formula & system & method & remark & result \\
\hline
α-cristobalite SiO₂(101) slab with 4.9 Si-H terminations per nm² of surface & reaction Si-H* + Ru(tmm)(CO)3 → Si-Ru(CO)3(tmm·H)* (Ru(tmm)(CO)3 = tricarbonyl(trimethylenemethane)ruthenium), A = 1.63 nm², P = 10 Pa & transition-state theory on r2SCAN+rVV10 & this method missed its lab check on sticking probabilities; with estimated vibrations & log₁₀ of the Arrhenius prefactor for the surface reaction starting from the adsorbed state, in s⁻¹, at 250 °C 13.8; log10 of the first-order rate constant for reaction of the adsorbed species, in s⁻¹, at 250 °C -10.6 \\
bare W(110) surface & reaction Ru(tmm)(CO)3 → Ru(tmm)(CO)3* (between the inhibitors; Ru(tmm)(CO)3 = tricarbonyl(trimethylenemethane)ruthenium) at a full inhibitor layer of (dimethylamino)trimethylsilane (bound by SiMe3(NMe2) → SiC5H14N* + ½ H2; 2.0 per nm²), A = 1.48 nm², P = 10 Pa & transition-state theory on r2SCAN+rVV10 & not checked against measurements; from a constrained structure, not a true saddle; the top may be a constrained point on the way into the layer; with estimated vibrations & log₁₀ of the Arrhenius prefactor for the surface reaction starting from the adsorbed state, in s⁻¹, at 250 °C 12.1; log10 of the first-order rate constant for reaction of the adsorbed species, in s⁻¹, at 250 °C -1.7 \\
bare Ru(0001) surface & reaction Ru(EtCp)(NC4H4) → Ru(EtCp)* + NC4H4* (Ru(EtCp)(NC4H4) = (ethylcyclopentadienyl)(pyrrolyl)ruthenium) at a full inhibitor layer of (dimethylamino)trimethylsilane (bound by SiMe3(NMe2) → SiC5H14N* + ½ H2; 1.9 per nm²), A = 1.57 nm², P = 10 Pa & transition-state theory on r2SCAN+rVV10 & not checked against measurements; from a constrained structure, not a true saddle; the inhibitors move aside, over an unknown barrier; the top may be a constrained point on the way into the layer; with estimated vibrations & log₁₀ of the Arrhenius prefactor for the surface reaction starting from the adsorbed state, in s⁻¹, at 250 °C 12.1; log10 of the first-order rate constant for reaction of the adsorbed species, in s⁻¹, at 250 °C 9.0 \\
a-HfO₂ slab with 6.7 surface OH per nm² & reaction [C2H5O]* + Ru(EtCp)2 → EtCp* + [C2H5O]Ru(EtCp) (Ru(EtCp)2 = bis(ethylcyclopentadienyl)ruthenium) at a full inhibitor layer of ethanol (bound by EtOH + OH* → C2H5O* + H2O; 5.9 per nm²), less one molecule per cell,, A = 1.19 nm², P = 10 Pa & transition-state theory on r2SCAN+rVV10 & not checked against measurements; from a constrained structure, not a true saddle; one patch of a glass that a learned potential made; with estimated vibrations & log₁₀ of the Arrhenius prefactor for the surface reaction starting from the adsorbed state, in s⁻¹, at 250 °C 12.5; log10 of the first-order rate constant for reaction of the adsorbed species, in s⁻¹, at 250 °C -39.7 \\
amorphous Si3N4 with 4.3 NH2 and 4.3 NH per nm² & reaction [C5H7O2]* + MoO2Cl2 → Cl* + [C5H7O2]MoO2Cl at a full inhibitor layer of acetylacetone (enol) (bound by Hacac + NH2* → C5H7O2* + NH3; 3.4 per nm²), less one molecule per cell,, 1.16 nm² cell, gas at 10 Pa & transition-state theory on r2SCAN+rVV10 & not checked against measurements; its edge-sharing tetrahedra may be unusually reactive; one patch of a glass that a learned potential made; the slab has a lower form; with estimated vibrations & log₁₀ of the Arrhenius prefactor for the surface reaction starting from the adsorbed state, in s⁻¹, at 400 °C 13.2; log10 of the first-order rate constant for reaction of the adsorbed species, in s⁻¹, at 400 °C -7.5 \\
bare Cu(111) surface & reaction HfCp(NMe2)3 → Hf(C5H5)(NMe2)2* + NMe2* (HfCp(NMe2)3 = (cyclopentadienyl)tris(dimethylamido)hafnium) at a full inhibitor layer of methanethiol (bound by MeSH → CH3S* + ½ H2; 6.1 per nm²), less one molecule per cell,, A = 1.48 nm², P = 10 Pa & transition-state theory on r2SCAN+rVV10 & not checked against measurements; an unconfirmed saddle; the inhibitors move aside, over an unknown barrier; with estimated vibrations & log₁₀ of the Arrhenius prefactor for the surface reaction starting from the adsorbed state, in s⁻¹, at 250 °C 9.8; log10 of the first-order rate constant for reaction of the adsorbed species, in s⁻¹, at 250 °C -6.3 \\
H/O/TiN(111) with a full O layer on the next-layer N sites and an H:O ratio of 1:3, H sitting on O & reaction O-H* + HfCp2Cl2 → O-Hf(C5H5)Cl2* + CpH (HfCp2Cl2 = dichlorobis(cyclopentadienyl)hafnium), A = 0.93 nm², P = 10 Pa & transition-state theory on r2SCAN+rVV10 & this method missed its lab check on sticking probabilities; a structure isn't fully relaxed; the path was followed in a higher electronic state; with estimated vibrations & log₁₀ of the Arrhenius prefactor for the surface reaction starting from the adsorbed state, in s⁻¹, at 250 °C 11.3; log10 of the first-order rate constant for reaction of the adsorbed species, in s⁻¹, at 250 °C -5.1 \\